{"formula": "molybdenum (Mo)", "sg": "Im-3m", "case": "freestanding (110) thin film (t = 2.9 nm), 13-atomic-layer slab, ordered F adsorption on the top side at a coverage of 7.1 × 10¹⁴ atoms/cm², conduction along [001] at 300 K", "xc": "PBEsol on rescaled r2SCAN geometries", "remark": "not checked against measurements", "ballistic conductance per unit width G/W [G₀/nm]": 40.6, "ballistic Landauer conductance per cross-sectional area G/A [×10¹⁵ S/m²]": 1.09, "per-area ballistic conductance ratio (G/A)/(G/A)_bulk": 0.833, "bulk-normalized conductivity (CRTA, same τ as bulk)": 0.687, "ballistic conductance normalised by that of the bare film for the same transport direction": 0.817}
{"formula": "ScAl2", "sg": "Fd-3m", "case": "freestanding (110) thin film (t = 0.36 nm), 3 atomic layers thick, Al-terminated top and bottom, current in the [001] direction at 300 K", "xc": "RPBE on rescaled r2SCAN geometries", "remark": "not checked against measurements", "width-normalised ballistic conductance for a chemical potential shift of -0.2 eV [G₀/nm]": 2.97, "width-normalised ballistic conductance for a chemical potential shift of -0.1 eV [G₀/nm]": 2.85, "width-normalised ballistic conductance for a chemical potential shift of +0.1 eV [G₀/nm]": 2.67, "width-normalised ballistic conductance for a chemical potential shift of +0.2 eV [G₀/nm]": 2.75}
{"formula": "HfSi2", "sg": "Cmcm", "case": "free-standing 1.82 nm thick (001) film, 10 atomic layers, 300 K, current along [1-10]", "xc": "PBEsol + non-self-consistent spin-orbit coupling on rescaled r2SCAN geometries", "remark": "not checked against measurements", "width-normalised ballistic conductance for a chemical potential shift of -0.2 eV [G₀/nm]": 5.80, "width-normalised ballistic conductance for a chemical potential shift of -0.1 eV [G₀/nm]": 5.37, "width-normalised ballistic conductance for a chemical potential shift of +0.1 eV [G₀/nm]": 2.67, "width-normalised ballistic conductance for a chemical potential shift of +0.2 eV [G₀/nm]": 1.70}
{"formula": "Ru2Al3", "sg": "I4/mmm", "case": "free-standing 1.43 nm thick (001) film, 10 atomic layers, both faces Al-terminated and cut 1.26 Å above the next Ru layer, 300 K, current along [010]", "xc": "RPBE on rescaled r2SCAN geometries", "remark": "not checked against measurements", "ballistic conductance per unit width G/W [G₀/nm]": 8.97, "ballistic Landauer conductance per cross-sectional area G/A [×10¹⁵ S/m²]": 0.480, "per-area ballistic conductance ratio (G/A)/(G/A)_bulk": 1.01, "bulk-normalized conductivity (CRTA, same τ as bulk)": 1.11}
{"formula": "OsAl", "sg": "Pm-3m", "case": "free-standing 1.12 nm thick (111) film, 13 atomic layers, both faces Al-terminated, 300 K, current along [1-21]", "xc": "PBEsol + non-self-consistent spin-orbit coupling on rescaled r2SCAN geometries", "remark": "not checked against measurements", "width-normalised ballistic conductance for a chemical potential shift of -0.2 eV [G₀/nm]": 10.8, "width-normalised ballistic conductance for a chemical potential shift of -0.1 eV [G₀/nm]": 10.7, "width-normalised ballistic conductance for a chemical potential shift of +0.1 eV [G₀/nm]": 9.43, "width-normalised ballistic conductance for a chemical potential shift of +0.2 eV [G₀/nm]": 9.34}
{"formula": "Al3Cu2", "sg": "P-3m1", "case": "freestanding (10-10) thin film (t = 0.78 nm), 7 atomic layers thick, Al-terminated top and bottom, current in the [1-210] direction at 300 K", "xc": "PBEsol on rescaled r2SCAN geometries", "remark": "not checked against measurements", "width-normalised ballistic conductance for a chemical potential shift of -0.2 eV [G₀/nm]": 7.90, "width-normalised ballistic conductance for a chemical potential shift of -0.1 eV [G₀/nm]": 8.21, "width-normalised ballistic conductance for a chemical potential shift of +0.1 eV [G₀/nm]": 9.45, "width-normalised ballistic conductance for a chemical potential shift of +0.2 eV [G₀/nm]": 8.21}
{"formula": "Ni2Al3", "sg": "P-3m1", "case": "free-standing 1.8 nm thick (10-10) film, 16 atomic layers, both faces Al-terminated, 300 K, current along [1-210]", "xc": "PBEsol on rescaled r2SCAN geometries", "remark": "not checked against measurements", "ballistic conductance per unit width G/W [G₀/nm]": 11.9, "ballistic Landauer conductance per cross-sectional area G/A [×10¹⁵ S/m²]": 0.513, "per-area ballistic conductance ratio (G/A)/(G/A)_bulk": 0.861, "bulk-normalized conductivity (CRTA, same τ as bulk)": 0.730}
{"formula": "copper dialuminide (CuAl2)", "sg": "I4/mcm", "case": "freestanding (101) thin film (t = 1.12 nm), 18 atomic layers, Al termination top and bottom, bulk-truncated d12(Al–Cu) = 0.34 Å, ordered F adatoms (4.3 nm⁻²) on the top face only, 300 K, I ∥ [010]", "xc": "PBEsol on rescaled r2SCAN geometries", "remark": "not checked against measurements", "width-normalised ballistic conductance for a chemical potential shift of -0.2 eV [G₀/nm]": 9.32, "width-normalised ballistic conductance for a chemical potential shift of -0.1 eV [G₀/nm]": 8.08, "width-normalised ballistic conductance for a chemical potential shift of +0.1 eV [G₀/nm]": 7.63, "width-normalised ballistic conductance for a chemical potential shift of +0.2 eV [G₀/nm]": 7.72}